crystal & system & method & remark & vertical level above valence band of In0.5Ga0.5As (charge +1 to 0) [eV] & relaxation energy after the vertical transition (charge +1 to 0) [eV] & mass-weighted displacement ΔQ between the charge states (+1/0) [amu^½ Å] \\
\hline
Ga-on-As substitution close to the Al2O3/In0.5Ga0.5As(110) heterointerface & at 3.1 Å into In0.5Ga0.5As off interface 1, the In0.5Ga0.5As (110) upper face bordering Al2O3, with bonds to 2 Ga and 2 In & HSE06 & one site in one model; one charge is only metastable; this method missed its lab check & 0.23 & 0.31 & 4.6 \\